Calculated properties

PBEsol gives ZnBe2As2 (#156) (remark: without LO-TO splitting) a top optical phonon of 585 cm-1.